Simulation summary

CoSrF$_5$ (space group C2/c, No. 15) / r2SCAN+U / electric field gradient (EFG) V$_{zz}$ at strontium nuclei -2.36 ×10²¹ V/m² / EFG asymmetry (Sr) 0.27 / size of the Sr NMR quadrupolar coupling C$_Q$ 17.4 MHz / highest nuclear quadrupole resonance frequency of strontium 2.88 MHz / electric field gradient (EFG) V$_{zz}$ at cobalt nuclei 15.0 ×10²¹ V/m² / EFG asymmetry (Co) 0.39
BiSc$_5$Sb$_4$ (space group Immm, No. 71) / r2SCAN+rVV10 / G-modulus 40.9 GPa / tensile modulus 103 GPa / Poisson's ratio 0.26 / density 6.00 g/cm^3 / inverse volume compressibility 71.1 GPa / A$_U$ 1.0
TiInTlF$_6$ (space group Cm, No. 8) / r2SCAN+U / E$_f$ -2.92 eV/atom
C$_{21}$H$_{21}$ClO$_3$Sn (space group R3, No. 146) / r2SCAN+rVV10 / hole effective mass in the ab plane 40 m₀ / m*$_h$,∥c 18 m₀
Na5TaO5 (space group C2/c) / r2SCAN / dE_g/dP 30.3 meV/GPa / theoretical band gap volume deformation potential -1.85 eV / theoretical logarithmic volume derivative of the minimum direct bandgap -1.85 eV / inverse volume compressibility 61.0 GPa
YScPdAg (space group F-43m) / r2SCAN / electronic DOS at the Fermi energy 0.71 per eV per atom
PbTl$_2$Fr$_2$ (space group C2/c, No. 15) / r2SCAN / E$_f$ -0.20 eV/atom
PtCo$_2$Y$_3$ (space group P4/mmm, No. 123) / r2SCAN / electric field gradient (EFG) V$_{zz}$ at cobalt nuclei 0.85 ×10²¹ V/m² / EFG asymmetry (Co) 0.00 / size of the Co NMR quadrupolar coupling C$_Q$ 8.65 MHz / highest nuclear quadrupole resonance frequency of cobalt 1.85 MHz
Zn$_7$Cu (space group P$\bar{6}$m2, No. 187) / r2SCAN / average atomic basin volume of copper from Bader analysis 13.5 Å3 / average atomic basin volume of zinc from Bader analysis 13.6 Å3
C$_{14}$H$_{14}$Au$_2$Cl$_2$FeO$_2$ (space group P$\bar{1}$, No. 2) / r2SCAN+rVV10 / cell volume per atom 10.9 A^3/atom
KLuTe2 (space group R-3m) / r2SCAN+rVV10 / in-plane (ab) electron effective mass 0.38 m₀ / electron effective mass m$_e$* along the c direction 0.76 m₀
C$_2$H$_7$O$_2$N$_3$ (space group P$\bar{1}$, No. 2) / HSE06 / theoretical E$_{gap}$ 5.05 eV
C$_7$H$_{12}$CuN$_5$S$_3$ (space group P2$_1$/m, No. 11) / r2SCAN + spin-orbit coupling / r2SCAN band gap with spin-orbit coupling 3.30 eV
AlFe$_4$Ti$_5$ (space group P4/mmm, No. 123) / r2SCAN / worst-axis ρ$_{0λ}$ 30.6 ×10⁻¹⁶ Ω m² / current spin polarisation P 72 %
PtPdRhNi (space group I$\bar{4}$m2, No. 119) / r2SCAN / G-modulus 94.0 GPa / tensile modulus 247 GPa / Poisson's ratio 0.31 / density 13.9 g/cm^3 / inverse volume compressibility 222 GPa / A$_U$ 0.82
C$_{13}$H$_{10}$Cl$_5$NO (space group P$\bar{1}$, No. 2) / r2SCAN+rVV10 / electric field gradient (EFG) V$_{zz}$ at oxygen nuclei 15.4 ×10²¹ V/m² / EFG asymmetry (O) 0.45 / size of the O NMR quadrupolar coupling C$_Q$ 9.55 MHz / highest nuclear quadrupole resonance frequency of oxygen 2.76 MHz / electric field gradient (EFG) V$_{zz}$ at nitrogen nuclei -7.68 ×10²¹ V/m² / EFG asymmetry (N) 0.21
tetragonal Ce2BiN (space group P4/nmm) / r2SCAN+rVV10 / cell volume per atom 25.8 A^3/atom
ScAc$_2$TmS$_6$ (space group P2$_1$/c, No. 14) / r2SCAN / E$_f$ -2.47 eV/atom
UCeH$_2$Br$_4$ (space group P$\bar{6}$m2, No. 187) / r2SCAN+rVV10 / ⟨q$_{Bader}$⟩(Ce) 1.88 e / ⟨q$_{Bader}$⟩(U) 1.92 e / ⟨q$_{Bader}$⟩(H) -0.60 e / ⟨q$_{Bader}$⟩(Br) -0.65 e
RuBaSi (space group P4/nmm, No. 129) / r2SCAN / ⟨q$_{Bader}$⟩(Ba) 1.09 e / ⟨q$_{Bader}$⟩(Ru) -1.01 e / ⟨q$_{Bader}$⟩(Si) -0.08 e
dimolybdenum nitride (Mo$_2$N) (space group Pmmn, No. 59) / r2SCAN / G-modulus 114 GPa / tensile modulus 305 GPa / Poisson's ratio 0.34 / density 9.53 g/cm^3 / inverse volume compressibility 321 GPa / A$_U$ 4.1; vs measured: Mo2N (fcc, Fm-3m): Young's modulus = 401 GPa (film, nanoindentation); Mo2N (phase not stated): density = 9.46 g/cm³, bulk modulus = 301 GPa
Ra2LaNbO6 (space group C2/m) / r2SCAN / hole effective mass m$_h$* at 7° from the (100) normal 2.6 m₀ / hole mass 7° off the c-axis 3.4 m₀ / hole effective mass along b 4.1 m₀
Ru$_2$VMg (space group P4/mmm, No. 123) / r2SCAN / E$_f$ -0.27 eV/atom
ZrSbSe4 (space group C2/m) / r2SCAN+rVV10 / position of the reflectivity dip 500 nm / reflectance at the local minimum of the reflection spectrum 25 %